Calculations on the gas-phase dissociative ionization e⁻ + In(dmp) → In + dmp⁺ (rearranged) + 2 e⁻ (dmp: 3-dimethylaminopropyl) with CCSD(T)//ωB97X-D3(BJ) (remark: not checked against measurements) yield a thermochemical threshold energy at 0 K of 7.45 eV.
With rev-vdW-DF2, we obtain for a bilayer of MoSSe (S-Mo-Se from the bottom) sliding from AbA BaB to AbA CbC stacking (sites lettered from the bottom, anions in capitals) (remark: not checked against measurements; sensitive to the choice of valence shells) an interlayer binding energy (in AbA BaB stacking) of 22.91 meV/Å², a sliding barrier (out of AbA BaB stacking) of 25.01 meV per unit cell, a sliding barrier per area (out of AbA BaB stacking) of 2.772 meV/Å², a sliding barrier (out of AbA CbC stacking) of 5.40 meV per unit cell and a peak interlayer shear stress (out of AbA BaB stacking) of 605 MPa.
With harmonic transition-state theory on optB88-vdW//rev-vdW-DF2, we obtain for the surface dissociation step C2H4(ad) → 2 CH2(ad) on iridium(111) (remark: the same calculation in rev-vdW-DF2 missed its lab check on barriers) a log10 of the forward rate constant in s⁻¹ (200 °C) of -2.4, a log10 of the forward rate constant in s⁻¹ (300 °C) of 0.4, a log10 of the forward rate constant in s⁻¹ (400 °C) of 2.3, a log10 of the backward rate constant in s⁻¹ (300 °C, per site at unit coverages) of 2.9 and a log10 of the reaction probability per collision from the gas (300 °C) of -5.1.
Calculations on the elementary step TiCl3* + * → TiCl2* + Cl* on Al3Ti(110) with Al termination with RPBE//rev-vdW-DF2 yield an activation barrier from the adsorbed reactant of 0.30 eV.
With LAK on r2SCAN geometries, we obtain for the 3C polytype of SiC (F-43m) with phosphorus substituting for 3.7% of the carbon at a dopant density of 1.8×10²¹ cm⁻³ (periodic array of neutral dopants, at the undoped r2SCAN lattice, no spin-orbit coupling) (remark: not checked against measurements) a Fermi level above the conduction band edge of 0.673 eV.
With r2SCAN, we obtain for a single N atom inserted into amorphous WN (mean over cells, without zero-point energy) (remark: not checked against measurements; a cell of the glass isn't fully settled; a learned potential made the glass) a solution energy at the most stable site (per atom, from N2 gas) of -0.59 eV.
Calculations on the gas-phase dissociative ionization e⁻ + imidazole → C3H3N2⁺ (SMILES C1=CN=C[N]1) + H + 2 e⁻ with B2GP-PLYP-D3(BJ)//ωB97X-D3(BJ) (remark: this method's mean absolute error is over its lab check's limit) yield a thermochemical threshold energy at 0 K of 13.65 eV.
Calculations on the reaction GaH(g) + NH2* → NH(GaH2)* (insertion in a surface bond) at a surface In atom on InN(0001) surface with spectator H adatoms away from the reaction site (H on three top atoms in four, a neighbouring In bears H, 1.30 nm² cell) with RPBE//r2SCAN+rVV10 (remark: not checked against measurements; a lower path may exist; the surface rearranged as it relaxed) yield an activation barrier (from the adsorbed state) of 2.55 eV, a transition-state energy (relative to the separated reactants) of 0.42 eV and a reverse barrier of 1.40 eV.
Calculations on the band of the umbrella of CH3 bonded to C (mixed with the wag of CH2 bonded to C and N; 4 modes per cell) at the reacting site after the step N-H* + Hf(NEtMe)4 → N-Hf(NEtMe)3* + HNEtMe on (0001) face of beta-Si3N4 carrying 6.0 NH2 sites and 6.0 NH sites per nm² (1.5 nm² cell) with r2SCAN+rVV10 (remark: such values missed their lab check in r2SCAN+rVV10; the product may have lower forms) yield a harmonic wavenumber (intensity-weighted mean) of 1376 cm-1 and a harmonic wavenumber with D in place of H of 1123 cm-1.
With rev-vdW-DF2, we obtain for cyclo[C(CCH3)CHCH(O)CHCH]* + O* → cyclo[C(CCH2)CHCH(O)CHCH]* + OH* on Ru(10-11) a C-H distance in the transition state (breaking bond) of 1.43 Å, a H-O distance in the transition state (forming bond) of 1.36 Å, a magnitude of the transition state's imaginary frequency (rigid slab) of 1454 cm-1, a net Bader charge on the adsorbate in the transition state of -1.85 e and a zero-point correction to the forward barrier of -0.12 eV.
Calculations on a substitutional Te dopant (TeGe) in diamond-cubic Ge (Fd-3m) (charge +2, no free-carrier scattering) with PBEsol (partly with r2SCAN force constants) + T-matrix and Boltzmann transport (remark: the same calculation in r2SCAN missed its lab check on dopants that give free carriers; from a small supercell, whose images affect the defect strongly; the host's gap nearly or wholly closes in this functional) yield a lattice thermal conductivity at 300 K (1e17 defects/cm³) of 49.9 W/(m K), a lattice thermal conductivity at 300 K (1e18 defects/cm³) of 49.7 W/(m K), a lattice thermal conductivity at 300 K (1e19 defects/cm³) of 47.6 W/(m K), a lattice thermal conductivity at 300 K (1e20 defects/cm³) of 37.2 W/(m K) and a lattice thermal conductivity at 300 K (1e21 defects/cm³) of 19.0 W/(m K).
Calculations on a vacancy of Ni in Ni (Fm-3m) (in the lowest form on its migration path) with RPBE yield a change in the total moment from the defect of -0.6 μB.